r²SCAN run on Zn2RaSi2O7 [Cmcm] finished: CBM effective mass = 0.40 m_e
r2SCAN+rVV10 run on LiTlO [Pmmn] finished: CBM effective mass = 0.45 m_e
r2SCAN+U run on Li2Cr3(P2O7)2 [P-1] finished: CBM effective mass = 12.00 m_e
r2SCAN+rVV10 run on SrY2Se4 (strontium yttrium selenide) [Pnma] finished: CBM effective mass = 0.53 m_e
r²SCAN run on SrYAl3O7 (strontium yttrium aluminum oxide) [Cmm2] finished: CBM effective mass = 0.48 m_e
r2SCAN+U run on Ca2NiRhO6 (calcium nickel rhodium oxide) [C2/m] finished: CBM effective mass = 2.00 m_e
r²SCAN run on HoCrO4Br [C2/m] finished: CBM effective mass = 4.90 m_e
r²SCAN run on Cs2YPu3O12 (cesium yttrium plutonium oxide) [C2/m] finished: CBM effective mass = 5.30 m_e
r2SCAN+U run on Li2MnSn3O8 (lithium manganese tin oxide) [R-3m] finished: CBM effective mass = 0.38 m_e
r²SCAN run on Li3Y2PuSe6 [C2/m] finished: CBM effective mass = 15.00 m_e
r2SCAN+rVV10 run on La3CuSe6 (lanthanum copper selenide) [P21/m] finished: CBM effective mass = 0.23 m_e
r²SCAN run on BaCa2F8 (barium calcium fluoride) [C2/m] finished: CBM effective mass = 42.00 m_e
r2SCAN+rVV10 run on K2S3 [Cmc21] finished: CBM effective mass = 0.61 m_e
r2SCAN+rVV10 run on NaLi2TlBr6 (sodium lithium thallium bromide) [R3] finished: CBM effective mass = 0.93 m_e
r²SCAN run on YCuZrS4 (yttrium copper zirconium sulfide) [Imma] finished: CBM effective mass = 0.25 m_e
r²SCAN run on Mg2TeO5 [C2/c] finished: CBM effective mass = 0.48 m_e